Calculations on FeSe in Pnma with DFT-r2SCAN yield a density of 6.55 g/cc, a decomposition energy ΔEd (compound minus competing phases) of 130 meV/atom, a cohesive energy Ec of 3.88 eV atom⁻¹ and a total DOS at the Fermi energy of 0.09 per eV per atom. As measured, FeSe (P4/nmm) has a density of 6.78 g/cm³ and a cohesive energy of 707 kJ/mol (heats of formation).

Calculations on MnRu2S6 in Pnnm with DFT-r2SCAN yield an atomic volume of 15 Å³ per atom.

Calculations on CsRbF4 in I41/amd with PBE0 yield a calculated VBM–CBM gap of 5.4 eV.

Calculations on Rb4Co2F11 in I4mm with r²SCAN+U yield a calculated smallest direct gap of 1.06 eV.